Calculations on MgCu2SiS2Te2 [C2] with EV93 yield an average electron effective mass of 0.24 m_0.
With HSE, we obtain for ordered PtS0.5Se1.5 [No. 164] a calculated min. direct gap of 0.935 eV.
With TASK, we obtain for MgSe [No. 136] (under +1.12% shear between [001] and [110]) a calculated Eg of 5.2 eV. When unstrained MgSe (zinc blende, F-43m) is measured, the band gap is 4.05 eV (300 K).
Calculations on Rh2ZnIn [No. 123] ((110) biaxial strain, ε = +2%) with HSE yield a calculated Eg of 0.0 eV.